Computed values

| crystal | symmetry | case | method | result |
|---|---|---|---|---|
| LiB4Ge | Pmmm | neutral missing B atom (V(B)) (site 2 of 2), 24-site supercell | PBE | electronic DOS in a window of about ±0.4 eV centered on the Fermi energy 0.219 states/eV per atom |
| ordered AlSb0.5As0.5 | P-4m2 | P incorporated on the As sublattice (P(As)), site fraction 1/8 | PBE+D3(BJ) | theoretical width of the largest electronic gap close to EF 0.714 eV; theoretical energy separation between the highest filled and lowest empty states 0.714 eV |
| CoNiSi4 | C2/m | (100) face, t_film = 6.2 Å | PBEsol | workfunction 5.06 eV |
| pyrargyrite Ag3SbS3 | - | neutral missing Sb atom (V(Sb)), 28-atom cell, chemical potentials of the pure elements | PBEsol | formation energy 2.64 eV |
| CdO | F-43m | - | MS2 | theoretical energy separation between the highest filled and lowest empty states 0.000 eV |
| alpha-GeTe | R3m | (11-20) surface, 16.9 Å film | HSE06@PBE | ionisation energy 4.97 eV |
| ScInGa2O6 | R3 | - | PBE | conduction-band effective mass 0.28 m_e |
| vacancy-ordered double perovskite Rb2SnBr6 | Fm-3m | (111) surface, 12.3 Å film | PBEsol | theoretical minimum direct energy gap 1.407 eV |
| β-HgS | - | (110) face, t_film = 12.5 Å | WC | CBM depth below vacuum 4.68 eV |
| ordered Ga0.4Al0.6Sb | Imm2 | (100) face, t_film = 8.7 Å | r2SCAN | mean NN distance 2.652 Å; film thickness t from the outermost nuclear positions 7.136 Å; min. internuclear distance 2.631 Å |
| WAsBr | P63mc | free-standing 2D crystal, 1-layer | r2SCAN+D3(BJ) | mean NN distance 2.580 Å; height difference Δz between the highest and lowest atoms 3.536 Å; lattice parameter a 3.275 Å |
| TiCrN2 | P4/mmm | - | PBE | total magnetic moment per atom 0.62 μB per atom |